S substituting for Sb (next to 2 B) in In2BSb3 [I-4m2] (1 in 15) was studied in DFT (LDA) (remark: doubtful: a missing or small moment may come from starting with too little spin, or none), where its density of states N(E) averaged over approximately E_F ± 0.4 eV equals 0.173 states/eV per atom. A (10-10)-oriented surface of hexagonal WNi2 [P6/mmm, no. 191] (7.0 Å thick film) was studied in DFT-r2SCAN, where its density of states N(E) averaged over approximately E_F ± 0.2 eV equals 0.950 states/eV per atom. Within DFT-HSE06, Pb substituting for Bi in K2ScBiTe4 [P2/m] (1 in 4) (remark: doubtful: it includes the strain energy of another functional's geometry) is found to have a substitution energy of 0.6 eV. A (001)-oriented surface of orthorhombic Ca3InN3 [Cmcm, no. 63] (7.5 Å thick film) was studied in SevenNet-l3i5 (machine-learned potential), where its γ_surf equals 0.5 J/m². A (11-20)-oriented surface of trigonal Ni2AuInSb [P3m1, no. 156] (6.3 Å thick film) was studied in DFT (LDA), where its work function equals 4.7 eV. Within PBEsol+DMFT, Fe2Pd5 [C2/c] is found to have a maximum long-time d-shell magnetic moment in the paramagnetic phase of 2.940 μ_B and an instantaneous d-shell moment (maximum over sites) of 3.055 μ_B. Within AK13, I substituting for S (next to 2 Pd and 1 S) in monoclinic PtPdS4 [P2_1/c, no. 14] (3.12% I doping) is found to have a total spin magnetic moment of the cell of 0.998 μ_B and a maximum local spin moment of 0.424 μ_B. Pt substituting for Pd in cubic Pd2P [Fm-3m, no. 225] (1 in every 16 substituted) was studied in optB88-vdW, where its density of states N(E) averaged over approximately E_F ± 0.4 eV equals 0.687 states/eV per atom. rhombohedral Ga4Al4PAs7 [R3, no. 146] was studied in QSGW, where its computed largest energy gap near the Fermi level equals 0.659 eV and its computed HOMO-LUMO gap equals 0.659 eV. Within DFT-PBEsol, tetragonal MgNiP [P4/nmm, no. 129] is found to have a heat of formation of -0.6 eV/atom. A (10-10)-oriented surface of hexagonal MnFeAs [P-62m, no. 189] (5.4 Å thick film) was studied in DFT-r2SCAN, where its density of states N(E) averaged over approximately E_F ± 0.2 eV equals 0.576 states/eV per atom, its degree of spin polarisation around E_F equals -20.75 % and its maximum local spin moment equals 3.712 μ_B. Within DFT-PBEsol, a neutral O vacancy (site 3 of 8) in Mg3Zn5O8 [Pm] (32-atom cell, from the pure elements) is found to have a formation energy E_f of 5.4 eV. Within DFT-PBEsol, a neutral Cs vacancy defect in monoclinic CsAsH2 [Cm, no. 8] (48-atom host supercell) (remark: doubtful: the moment doesn't fit the electron count, so bands are partly filled on this k-mesh) is found to have a computed largest energy gap near the Fermi level of 1.786 eV and a computed HOMO-LUMO gap of 0.000 eV. Within PET-OMat-S (machine-learned potential), tetragonal Sc2NiAg [P4/mmm, no. 123] is found to have a shear modulus (VRH average) of 35.05 GPa, a Hill-averaged Young's modulus of 92.85 GPa, an elastic tensor component C11 of 133.1 GPa, an elastic tensor component C12 of 67.37 GPa, an elastic tensor component C13 of 69.77 GPa and an elastic tensor component C33 of 115.4 GPa. Within DFT-PBEsol, cubic Cr2Al3 [P4_132, no. 213] is found to have a cell parameter a of 6.452 angstrom, a density ρ of 4.574 g/cm3, a ⟨d_NN⟩ of 2.551 angstrom and a smallest interatomic separation of 2.397 angstrom. Within DFT-r2SCAN, monoclinic FeCoPt3Ni4 [Cm, no. 8] is found to have an average bond length from Co to its 12 closest atoms of 2.600 angstrom and an average bond length from Fe to its 12 closest atoms of 2.600 angstrom. Within r2SCAN+rVV10, a (110)-oriented surface of tetragonal Co5CuGa4 [P4/mmm, no. 123] (8.0 Å thick film) (remark: doubtful: it includes the strain energy of another functional's geometry) is found to have a γ_surf of 1.8 J/m². Within r2SCAN+D3(BJ), a freestanding sheet of orthorhombic Sc2S2BrI [Pmm2, no. 25] (1L) (remark: doubtful) is found to have an electron affinity χ of 4.3 eV. A neutral Ta-on-Pd antisite (site 4 of 4) in tetragonal Y2TaPd9 [P4/mmm, no. 123] (24-atom host supercell) was studied in DFT-r2SCAN, where its average nearest-neighbor outward relaxation at the defect site equals 0.023 angstrom and its maximum host-atom displacement Δr_max equals 0.100 angstrom. Within DFT (LDA), rhombohedral Ag2GaAl4 [R-3m, no. 166] (remark: doubtful) is found to have a density of states N(E) averaged over approximately E_F ± 0.2 eV of 0.314 states/eV per atom. I substituting for Te in tetragonal Ag2ZnGeTe4 [I-42m, no. 121] (1 in every 16 substituted) was studied in PET-MAD-S 1.6 (machine-learned potential), where its substitution energy equals 0.1 eV. rhombohedral InGa3BP5 [R3m, no. 160] was studied in DFT-PBEsol, where its heat of formation equals -0.2 eV/atom. TiPtTe4 [P-3m1] was studied in BEEF-vdW, where its density of states N(E) averaged over approximately E_F ± 0.4 eV equals 0.549 states/eV per atom. A neutral O vacancy defect (6-fold site) in tetragonal BaCaTa2O6 [P4/mmm, no. 123] (30-atom host supercell) was studied in DFT-r2SCAN, where its average nearest-neighbor outward relaxation at the defect site equals -0.023 angstrom and its maximum host-atom displacement Δr_max equals 0.112 angstrom.